According to vdW-DF3-opt2, the (11-20) surface of IrPd5 in P-6m2 (6.8 Å film) has a DOS within ~0.2 eV of E_F of 1.967 states/eV per atom.

At the vdW-DF-cx level, the (1 1 0) facet of ZrTi3Nb3 in #11 (d_slab = 7.7 Å) shows a DOS within ~0.2 eV of E_F of 1.393 states/eV per atom.